Computed values

DFT (PBEsol) run on BaPdO3 (P6322) (remark: without LO-TO splitting) finished: highest-frequency Γ mode without LO–TO splitting = 605 cm⁻¹
SCAN run on rhombohedral BaAs₂Te₄ (R3̄m, No. 166) finished: harmonic mean of the directional hole effective masses = 0.294 m_0